Crystal, Symmetry, Case, Method, Volume [Å^3/atom]
CoPt, P4/mmm, 3/3 SL, PBE, 13.5